Formula & Case & Method & Remark & Molecular ΔE_ads (negative for binding) [eV] \\
\hline
amorphous SiO2 with 4.1×10¹⁴ OH/cm² & HfCl4 adsorbed on a full inhibitor layer of bis(dimethylamino)dimethylsilane (bound by SiMe2(NMe2)2 + H* → SiC4H12N* + C2H7N; 2.1 per nm²), less one molecule per cell,, 1.45 nm² cell & ωB97M-V//r2SCAN+rVV10 & not checked against measurements; one patch of a glass that a learned potential made; the reference layer relaxed to a lower form; the slab has a lower form & -1.40 \\